DFT results

Formula	Space group	Case	Functional	Remark	Result	measured
CsDyCdSe3	Cmcm	-	r2SCAN+rVV10	-	specific heat cv at 298 K 0.225 J/g·K	-
Ga2VMoO6	C2/c	at 600 K	r2SCAN+U	-	a-axis lattice thermal conductivity 6.6 W/m·K; b-axis lattice thermal conductivity 5.5 W/m·K; c-axis phonon thermal conductivity kph 6.3 W/m·K	-
Na3AlP2	Ibam	at 300 K	r2SCAN meta-GGA	-	lattice thermal conductivity along the a axis within a single 100 nm grain 1.1 W/m·K; phonon thermal conductivity in the b direction inside one 100 nm grain 1.1 W/m·K; lattice thermal conductivity κL of an individual 100 nm crystallite along the c axis 1.8 W/m·K	-
A-type Y2O3	P-3m1	-	r2SCAN meta-GGA	-	phonon cut-off frequency ν_max 649 cm-1; highest Γ-point LO phonon wavenumber 649 cm-1; arithmetic mean of the phonon frequencies 315 cm-1; Debye characteristic temperature from the first moment of the phonon spectrum 605 K; largest frequency gap in the phonon band structure 0 cm-1; phonon zero-point energy EZP 58.6 meV atom⁻¹	Y2O3 (Ia-3): Debye temperature = 460 K (approximate)
Fe6Ge5	C2/m	at 300 K	r2SCAN meta-GGA	-	phonon frequency at 50% of cumulative κ_lat (grain size 100 nm) 65 cm-1; phonon frequency at 90% of cumulative κ_lat (grain size 100 nm) 186 cm-1	-
magnesium nickel hydride	C2/c	holes	r2SCAN + SOC	-	max. power factor/τ (T = 300 K) 26 ×10¹⁰ W/(m K² s); max. power factor/τ (T = 600 K) 52 ×10¹⁰ W/(m K² s); max. power factor/τ (T = 900 K) 64 ×10¹⁰ W/(m K² s)	-
Sr2CrN3	P-1	at 600 K	r2SCAN meta-GGA	-	a-axis lattice thermal conductivity 1.7 W/m·K; b-axis lattice thermal conductivity 2.3 W/m·K; c-axis phonon thermal conductivity kph 2.5 W/m·K	-
BaSn	Cmcm	-	r2SCAN meta-GGA	-	phonon energy at 50% accumulation of the 77 K electrical resistivity 9.3 meV	-
GaAl2Te3	C2/m	holes	r2SCAN + SOC	-	Seebeck coefficient at room temperature and a carrier concentration of 1e+18 cm⁻³ 509 μV K⁻¹; Seebeck coefficient at room temperature and a carrier concentration of 1e+19 cm⁻³ 313 μV K⁻¹; Seebeck coefficient at room temperature and a carrier concentration of 1e+20 cm⁻³ 134 μV K⁻¹; Seebeck coefficient at room temperature and a carrier concentration of 1e+21 cm⁻³ 28 μV K⁻¹	-
Rh2TeO6	P4_2/mnm	-	r2SCAN meta-GGA	has imaginary modes	frequency of the most unstable phonon mode -124 cm-1	-
Sr4SbAsO	I4mm	-	r2SCAN meta-GGA	-	powder d_eff 4.85 pm/V; maximum second-order NLO coefficient d for co-polarized fundamental and SH waves 6.20 pm/V; Miller's ratio 0.024 pm/V	-
defect chalcopyrite mercury gallium selenide	-	at 600 K	r2SCAN+rVV10	-	Λ_median of heat-carrying phonons 35 nm; median velocity of the phonons responsible for heat conduction 1.8 km/s; median relaxation time τ of the heat carriers 18 ps	-